{"compound": "AlAg2Ca3", "space_group": "Cmmm", "method": "PET-MAD-S 1.6 (machine-learned potential)", "formation energy [eV atom⁻¹]": -0.27}
{"compound": "Pd3Zr3TiHf2Mg3", "space_group": "Cmm2", "method": "HSE", "formation energy [eV atom⁻¹]": -0.45}
{"compound": "In2CaSe4", "space_group": "Fd-3m", "method": "PET-OMat-S (machine-learned potential)", "formation energy [eV atom⁻¹]": -0.86}
{"compound": "Na2KAs", "space_group": "Fm-3m", "method": "GGA-PBEsol", "formation energy [eV atom⁻¹]": -0.36}